Crystal; System; Functional; Remark; ¹⁷O quadrupolar coupling constant C_Q [MHz]
amorphous InGaZnO4; "O atom (bonded to 2 Ga and 1 Zn; 2.96 Å from the defect) at interstitial H (charge -1; as a hydroxyl; nearest metals Zn at 2.4 Å, Zn at 2.5 Å, Zn at 2.6 Å, In at 2.6 Å and Ga at 2.8 Å)"; LAK on r2SCAN geometries; "such values missed their lab check; a learned potential made the glass; it may ionize in a larger cell; metals trap two of the electrons, and in HSE06 such forms are almost never as stable as charge +1"; 4.65